Relaxed structures from a DFT study of these cases:
- the reaction La(OiPr)2* + F* + iPrOH(g) → La(OiPr)3* + HF(g) at a top La atom (originally bonded to 9 F) on LaF3(0001)
- the reaction La(OiPr)3* → La vacancy + La(OiPr)3(g) at a top La atom (originally bonded to 9 F) on LaF3(0001)
- the reaction La* + 3 F* → La vacancy + LaF3(g) at a top La atom (originally bonded to 9 F) on LaF3(0001)
- the reaction La* + 3 F* + 3 iPrOH(g) → La vacancy + La(OiPr)3(g) + 3 HF(g) at a top La atom (originally bonded to 9 F) on LaF3(0001)
- the etch reaction LaF3(s) + 3 iPrOH(g) → La(OiPr)3(g) + 3 HF(g) of bulk LaF3 (P-3c1)
- a top La atom (originally bonded to 9 F) carrying 2 OiPr (the surface has 2 F fewer) on LaF3(0001)
- a top La atom (originally bonded to 9 F) carrying 3 OiPr (the surface has 3 F fewer) on LaF3(0001)

They can include metastable forms and reference structures, such as a clean host or a free molecule. Learned potentials proposed many of the starting structures, and made any amorphous part.

A slab (C9F78H21La27O3), relaxed in r2SCAN+rVV10 with the first 24 atoms held:
138
Lattice="12.3864 0 0 6.1932 10.727 0 0 0 30" pbc="T T F"
F 9.851 0.834 6.003
F 6.738 0.966 6.004
F 1.99 1.778 6.003
F 3.66 4.408 6.004
F 12.938 4.535 6
F 8.18 5.353 6.004
F 9.845 7.982 6
F 6.738 8.114 6.003
F 14.376 8.937 6
F 10.323 3.577 6.57
F 16.513 7.152 6.57
F 10.322 10.725 6.57
F 0 0 7.025
F 6.193 3.575 7.03
F 12.386 7.151 7.018
La 8.314 2.275 7.205
La 4.007 2.389 7.205
La 12.455 2.486 7.204
La 14.505 5.848 7.205
La 10.198 5.968 7.205
La 6.259 6.062 7.205
La 8.312 9.424 7.204
La 16.392 9.543 7.204
La 12.455 9.638 7.205
F 8.262 0 8.005
F 2.063 3.57 8.004
F 8.254 7.156 8.006
F 2.276 0.896 8.421
F 5.839 1.173 8.414
F 10.476 1.525 8.417
F 8.455 4.47 8.407
F 12.028 4.734 8.416
F 4.287 5.08 8.406
F 14.653 8.049 8.414
F 5.829 8.311 8.414
F 10.474 8.669 8.413
F 8.141 2.125 9.613
F 12.669 2.373 9.618
F 3.961 2.612 9.622
F 14.34 5.676 9.596
F 6.472 5.983 9.605
F 10.139 6.191 9.596
F 8.105 9.304 9.612
F 12.681 9.581 9.602
F 16.384 9.786 9.612
F 10.321 3.587 10.412
F 16.501 7.142 10.395
F 10.337 10.725 10.407
F 12.389 7.152 10.707
La 6.2 1.155 10.839
La 10.285 1.228 10.846
F 6.19 3.576 10.762
La 12.398 4.727 10.839
La 4.086 4.78 10.827
La 8.289 4.796 10.826
La 6.18 8.293 10.836
La 10.284 8.354 10.833
La 14.477 8.373 10.83
La 2.115 1.206 10.858
F 6.192 10.725 10.929
F 2.055 3.558 11.295
F 8.247 7.174 11.25
F 14.468 10.726 11.282
F 14.529 6.208 12.045
F 4.286 2.125 12.11
F 12.084 2.424 12.083
F 8.377 2.641 12.087
F 10.513 5.762 12.052
F 5.901 5.954 12.072
F 16.624 9.232 12.066
F 12.119 9.48 12.064
F 8.467 9.786 12.076
F 6.645 1.002 13.229
F 3.768 4.471 13.206
F 8.19 5.308 13.178
F 10.166 0.897 13.291
F 1.896 1.439 13.33
F 12.681 4.744 13.291
F 10.13 8.075 13.266
F 6.517 8.359 13.295
F 14.318 8.607 13.279
F 10.227 3.596 13.722
F 4.161 7.052 13.714
F 4.2 0.068 13.78
F 6.226 3.586 14.113
La 14.559 5.935 14.439
La 8.291 2.306 14.502
La 4.077 2.4 14.537
La 12.231 2.476 14.477
La 10.247 5.882 14.453
La 6.227 6.015 14.477
La 16.516 9.345 14.45
La 8.416 9.619 14.473
La 12.367 9.63 14.462
F 12.396 7.14 14.66
F 18.551 10.712 14.77
F 14.326 3.579 15.092
F 8.278 7.232 15.144
F 14.552 10.612 15.118
F 8.392 4.502 15.58
O 5.997 1.248 15.723
F 10.331 1.833 15.746
F 11.724 4.533 15.722
O 4.286 4.93 15.674
F 14.97 7.917 15.702
F 5.608 8.022 15.747
F 10.455 8.893 15.672
O 2.595 0.851 15.878
C 6.097 1.24 17.14
C 4.256 4.758 17.079
H 7.192 9.726 17.131
H 12.576 1.352 17.151
H 7.421 2.974 17.201
C 2.272 0.762 17.253
H 8.256 1.398 17.292
H 13.721 2.721 17.284
H 4.223 3.671 17.31
H 6.42 4.887 17.276
H 14.485 4.943 17.272
H 8.925 9.364 17.41
H 11.352 10.024 17.381
H 13.141 9.99 17.354
H 15.393 6.465 17.505
C 1.123 1.701 17.609
H 5.233 1.781 17.569
C 7.363 1.956 17.597
H 5.547 6.414 17.567
C 8.108 10.054 17.641
C 5.519 5.33 17.714
C 15.396 5.387 17.689
C 12.257 10.548 17.692
H 3.151 1.059 17.852
H 13.334 1.723 18.687
H 7.4 2.04 18.685
H 7.905 9.977 18.711
H 5.556 5.13 18.787
H 15.359 5.222 18.768
H 12.291 10.55 18.784

A slab (C9F78H21La27O3), relaxed in r2SCAN+rVV10 with the first 24 atoms held:
138
Lattice="12.3864 0 0 6.1932 10.727 0 0 0 30" pbc="T T F"
F 9.851 0.834 6.003
F 6.738 0.966 6.004
F 1.99 1.778 6.003
F 3.66 4.408 6.004
F 12.938 4.535 6
F 8.18 5.353 6.004
F 9.845 7.982 6
F 6.738 8.114 6.003
F 14.376 8.937 6
F 10.323 3.577 6.57
F 16.513 7.152 6.57
F 10.322 10.725 6.57
F 0 0 7.025
F 6.193 3.575 7.03
F 12.386 7.151 7.018
La 8.314 2.275 7.205
La 4.007 2.389 7.205
La 12.455 2.486 7.204
La 14.505 5.848 7.205
La 10.198 5.968 7.205
La 6.259 6.062 7.205
La 8.312 9.424 7.204
La 16.392 9.543 7.204
La 12.455 9.638 7.205
F 8.264 0 8.005
F 2.062 3.569 8.004
F 8.254 7.157 8.006
F 2.277 0.895 8.421
F 5.839 1.175 8.414
F 10.476 1.525 8.418
F 8.452 4.469 8.407
F 12.027 4.733 8.418
F 4.288 5.079 8.406
F 14.654 8.049 8.415
F 5.828 8.311 8.415
F 10.474 8.669 8.415
F 8.144 2.123 9.613
F 12.668 2.37 9.62
F 3.957 2.611 9.622
F 14.344 5.672 9.595
F 6.472 5.987 9.605
F 10.133 6.19 9.596
F 8.103 9.307 9.614
F 12.683 9.586 9.602
F 16.387 9.786 9.614
F 10.32 3.589 10.416
F 16.499 7.14 10.398
F 10.34 10.724 10.41
F 6.19 3.576 10.747
F 12.389 7.152 10.685
La 6.203 1.157 10.839
La 10.287 1.23 10.846
La 12.4 4.729 10.84
La 4.087 4.776 10.827
La 8.286 4.798 10.825
La 6.177 8.292 10.836
La 10.284 8.351 10.834
La 14.475 8.373 10.83
La 2.117 1.204 10.858
F 6.192 10.724 10.938
F 8.245 7.177 11.249
F 2.053 3.556 11.293
F 14.471 10.725 11.283
F 14.517 6.208 12.043
F 4.289 2.128 12.109
F 12.081 2.428 12.085
F 8.372 2.641 12.086
F 10.519 5.773 12.051
F 5.903 5.95 12.072
F 16.622 9.228 12.069
F 12.125 9.469 12.064
F 8.471 9.787 12.08
F 6.649 0.993 13.227
F 3.755 4.47 13.202
F 8.196 5.32 13.174
F 10.17 0.896 13.295
F 1.895 1.439 13.333
F 12.675 4.746 13.296
F 10.133 8.079 13.27
F 6.516 8.36 13.3
F 14.32 8.6 13.283
F 10.219 3.599 13.724
F 4.164 7.047 13.715
F 4.206 0.072 13.782
F 6.224 3.588 14.083
La 14.558 5.936 14.437
La 8.282 2.303 14.505
La 4.076 2.407 14.539
La 12.223 2.476 14.477
La 10.247 5.885 14.452
La 6.235 6.012 14.479
La 16.52 9.341 14.451
La 8.42 9.624 14.474
La 12.369 9.627 14.459
F 12.396 7.14 14.664
F 18.553 10.712 14.779
F 14.319 3.579 15.092
F 8.282 7.237 15.145
F 14.551 10.607 15.117
F 8.364 4.511 15.572
O 6.014 1.273 15.721
F 10.325 1.836 15.748
F 11.713 4.53 15.726
O 4.286 4.914 15.668
F 14.974 7.914 15.704
F 10.459 8.897 15.675
F 5.607 8.012 15.752
O 2.609 0.853 15.883
C 6.111 1.264 17.14
H 12.584 1.348 17.145
C 4.243 4.74 17.073
H 7.206 9.728 17.137
H 7.475 2.969 17.211
C 2.281 0.767 17.257
H 8.273 1.373 17.296
H 13.723 2.723 17.278
H 4.193 3.652 17.301
H 6.406 4.841 17.276
H 14.474 4.952 17.257
H 8.939 9.371 17.419
H 13.112 9.996 17.36
H 11.324 10.069 17.372
H 15.4 6.462 17.495
C 1.128 1.703 17.606
H 5.258 1.824 17.566
C 7.392 1.95 17.602
H 5.551 6.377 17.575
C 8.121 10.059 17.648
C 5.51 5.292 17.716
C 15.388 5.384 17.678
C 12.237 10.573 17.691
H 3.157 1.069 17.857
H 13.334 1.728 18.684
H 7.427 2.029 18.691
H 7.916 9.984 18.718
H 5.542 5.087 18.788
H 15.344 5.218 18.756
H 12.262 10.575 18.784

A slab (C9F78H21La27O3), relaxed in r2SCAN+rVV10 with the first 24 atoms held:
138
Lattice="12.3864 0 0 6.1932 10.727 0 0 0 30" pbc="T T F"
F 9.851 0.834 6.003
F 6.738 0.966 6.004
F 1.99 1.778 6.003
F 3.66 4.408 6.004
F 12.938 4.535 6
F 8.18 5.353 6.004
F 9.845 7.982 6
F 6.738 8.114 6.003
F 14.376 8.937 6
F 10.323 3.577 6.57
F 16.513 7.152 6.57
F 10.322 10.725 6.57
F 0 0 7.025
F 6.193 3.575 7.03
F 12.386 7.151 7.018
La 8.314 2.275 7.205
La 4.007 2.389 7.205
La 12.455 2.486 7.204
La 14.505 5.848 7.205
La 10.198 5.968 7.205
La 6.259 6.062 7.205
La 8.312 9.424 7.204
La 16.392 9.543 7.204
La 12.455 9.638 7.205
F 8.263 0 8.006
F 2.062 3.57 8.005
F 8.254 7.157 8.007
F 2.277 0.896 8.421
F 5.839 1.173 8.414
F 10.475 1.525 8.417
F 8.454 4.47 8.407
F 12.028 4.732 8.417
F 4.286 5.08 8.406
F 14.654 8.05 8.414
F 5.83 8.31 8.414
F 10.473 8.669 8.413
F 8.141 2.125 9.613
F 12.667 2.368 9.62
F 3.962 2.613 9.622
F 14.339 5.677 9.595
F 6.471 5.983 9.605
F 10.14 6.191 9.596
F 8.102 9.308 9.613
F 12.681 9.58 9.602
F 16.389 9.787 9.613
F 10.32 3.587 10.409
F 16.501 7.141 10.391
F 10.338 10.724 10.404
F 12.389 7.152 10.705
La 6.2 1.156 10.839
La 10.286 1.23 10.846
F 6.19 3.577 10.762
La 12.398 4.728 10.839
La 4.087 4.779 10.827
La 8.289 4.796 10.826
La 6.178 8.292 10.835
La 10.284 8.354 10.833
La 14.477 8.372 10.828
La 2.116 1.205 10.858
F 6.192 10.724 10.942
F 8.246 7.176 11.247
F 2.054 3.557 11.29
F 14.469 10.725 11.28
F 14.529 6.207 12.043
F 4.284 2.122 12.109
F 12.08 2.431 12.084
F 8.38 2.64 12.087
F 10.512 5.763 12.051
F 5.9 5.957 12.072
F 16.62 9.225 12.068
F 12.119 9.479 12.063
F 8.473 9.786 12.079
F 6.649 0.998 13.227
F 3.76 4.469 13.202
F 8.192 5.317 13.175
F 10.173 0.895 13.294
F 1.891 1.437 13.333
F 12.677 4.748 13.292
F 10.133 8.076 13.267
F 6.515 8.363 13.3
F 14.316 8.602 13.28
F 10.221 3.598 13.726
F 4.163 7.049 13.717
F 4.204 0.071 13.784
F 6.225 3.588 14.091
La 14.558 5.936 14.436
La 8.283 2.304 14.505
La 4.077 2.406 14.539
La 12.225 2.475 14.476
La 10.247 5.885 14.452
La 6.232 6.012 14.479
La 16.52 9.342 14.451
La 8.419 9.623 14.474
La 12.369 9.628 14.459
F 12.396 7.14 14.662
F 18.552 10.712 14.781
F 14.32 3.578 15.089
F 8.28 7.236 15.143
F 14.552 10.608 15.115
F 8.37 4.51 15.574
O 6.012 1.268 15.722
F 10.325 1.835 15.748
F 11.718 4.532 15.723
O 4.284 4.916 15.669
F 14.971 7.916 15.702
F 10.458 8.893 15.673
F 5.607 8.012 15.752
O 2.608 0.852 15.883
C 6.11 1.258 17.14
H 12.582 1.348 17.143
C 4.242 4.741 17.073
H 7.205 9.727 17.137
H 7.466 2.968 17.212
C 2.28 0.767 17.256
H 8.271 1.376 17.296
H 13.721 2.723 17.276
H 4.193 3.653 17.301
H 6.405 4.844 17.276
H 14.472 4.951 17.257
H 8.937 9.371 17.419
H 13.118 9.993 17.357
H 11.33 10.059 17.372
H 15.397 6.461 17.496
C 1.126 1.703 17.605
H 5.255 1.814 17.568
C 7.388 1.949 17.602
H 5.548 6.379 17.576
C 8.119 10.059 17.647
C 5.508 5.294 17.716
C 15.386 5.384 17.678
C 12.242 10.566 17.69
H 3.155 1.069 17.858
H 13.331 1.729 18.682
H 7.424 2.027 18.691
H 7.914 9.984 18.717
H 5.541 5.088 18.788
H 15.342 5.217 18.757
H 12.268 10.566 18.782

A slab (C9F78H21La27O3), relaxed in r2SCAN+rVV10 with the first 24 atoms held:
138
Lattice="12.3864 0 0 6.1932 10.727 0 0 0 30" pbc="T T F"
F 9.851 0.834 6.003
F 6.738 0.966 6.004
F 1.99 1.778 6.003
F 3.66 4.408 6.004
F 12.938 4.535 6
F 8.18 5.353 6.004
F 9.845 7.982 6
F 6.738 8.114 6.003
F 14.376 8.937 6
F 10.323 3.577 6.57
F 16.513 7.152 6.57
F 10.322 10.725 6.57
F 0 0 7.025
F 6.193 3.575 7.03
F 12.386 7.151 7.018
La 8.314 2.275 7.205
La 4.007 2.389 7.205
La 12.455 2.486 7.204
La 14.505 5.848 7.205
La 10.198 5.968 7.205
La 6.259 6.062 7.205
La 8.312 9.424 7.204
La 16.392 9.543 7.204
La 12.455 9.638 7.205
F 8.262 -0.001 8.006
F 2.063 3.572 8.004
F 8.256 7.156 8.006
F 2.274 0.896 8.419
F 5.837 1.172 8.415
F 10.476 1.522 8.414
F 8.456 4.47 8.407
F 12.028 4.734 8.415
F 4.286 5.081 8.411
F 14.654 8.049 8.414
F 5.832 8.313 8.409
F 10.474 8.669 8.412
F 8.143 2.12 9.611
F 12.668 2.375 9.616
F 3.954 2.612 9.624
F 14.333 5.683 9.599
F 6.477 5.99 9.602
F 10.146 6.192 9.598
F 8.108 9.303 9.613
F 12.679 9.573 9.604
F 16.385 9.783 9.61
F 4.142 0.001 10.403
F 10.317 3.584 10.406
F 16.503 7.139 10.392
F 6.189 3.577 10.745
F 12.388 7.152 10.732
La 6.2 1.155 10.844
La 10.282 1.226 10.838
La 12.391 4.728 10.838
La 4.082 4.776 10.836
La 8.287 4.797 10.827
La 6.181 8.292 10.829
La 10.284 8.359 10.833
La 14.479 8.367 10.832
La 2.116 1.21 10.857
F 6.192 10.726 10.921
F 14.437 3.563 11.293
F 8.249 7.173 11.251
F 14.466 10.721 11.279
F 4.294 2.133 12.117
F 12.079 2.427 12.075
F 8.365 2.64 12.084
F 10.503 5.751 12.054
F 5.902 5.939 12.066
F 14.545 6.206 12.053
F 16.624 9.231 12.063
F 12.107 9.492 12.067
F 8.47 9.794 12.082
F 6.641 1.004 13.233
F 3.776 4.468 13.227
F 8.183 5.287 13.185
F 10.148 0.9 13.276
F 1.907 1.486 13.312
F 12.683 4.751 13.293
F 10.131 8.069 13.268
F 6.535 8.334 13.268
F 14.312 8.604 13.285
F 10.232 3.587 13.708
F 4.167 7.064 13.713
F 4.173 0.07 13.79
F 6.221 3.571 14.17
La 16.513 9.363 14.443
La 8.297 2.306 14.5
La 12.238 2.48 14.457
La 10.252 5.87 14.457
La 14.569 5.944 14.452
La 6.221 6.019 14.469
La 8.406 9.593 14.472
La 12.352 9.631 14.467
La 4.056 2.384 14.558
F 12.4 7.136 14.686
F 18.565 10.724 14.675
F 14.328 3.585 15.103
F 8.281 7.21 15.146
F 14.551 10.622 15.109
F 8.441 4.483 15.586
O 5.955 1.179 15.722
F 10.351 1.807 15.731
F 11.725 4.513 15.722
O 4.308 4.97 15.691
F 14.997 7.92 15.711
F 5.66 8.087 15.71
F 10.434 8.89 15.674
O 2.554 0.824 15.899
H 0.817 0.364 16.912
C 1.857 0.68 17.126
C 6.054 1.138 17.139
C 4.356 4.835 17.102
H 7.088 3.05 17.2
H 6.52 5.11 17.234
H 8.16 1.628 17.333
H 13.677 2.779 17.303
H 14.588 4.904 17.347
H 11.645 9.785 17.34
H 13.419 10.05 17.279
H 4.416 3.756 17.355
H 5.555 6.587 17.5
H 8.747 9.362 17.494
H 5.108 1.507 17.578
C 7.184 2.044 17.615
H 15.419 6.472 17.557
C 12.463 10.442 17.645
C 15.481 5.397 17.745
C 5.599 5.509 17.676
C 1.779 1.997 17.886
C 8.677 10.327 18.004
H 2.787 2.344 18.133
H 9.692 10.617 18.285
H 7.192 2.14 18.703
H 12.508 10.418 18.736
H 1.224 1.873 18.819
H 3.091 5.235 18.825
H 5.678 5.342 18.752
H 8.089 10.182 18.913
